r²SCAN run on PdNi₃SiGe₃ (space group Pm) finished: mean Pd-site bond distance (CN = 10) = 2.625 Å
PBEsol run on HfN (space group F-43m) finished: polycrystalline longitudinal sound velocity = 5.417 km/s, isotropic aggregate V_S = 2.816 km/s, elastic Debye temperature θ_D = 386.1 K; vs experimental value: HfN (B1, Fm-3m): Debye temperature = 421 K (calorimetric, computed per mole of metal atoms only, low-temperature specific heat)
PBEsol run on SnSi₃Ge₄ (space group P-4m2) finished: relative energy E_rel (reference: I212121 ordering) = 7.640 meV atom⁻¹
vdW-DF-C09 run on MgZn₃O₄ (space group P3m1), under biaxial strain of -2.25% in the (10-10) plane, other dimensions fixed finished: conduction-band effective mass = 0.21 mₑ